Simulation summary

trigonal ZnMg2O3 (space group P-3m1), neutral H at an interstitial site, relative to the pure elements, supercell of 48 atoms
functional: r2SCAN+D3(BJ)
remark: doubtful: it includes the strain energy of another functional's geometry
defect formation enthalpy ΔH_f: 3.37 eV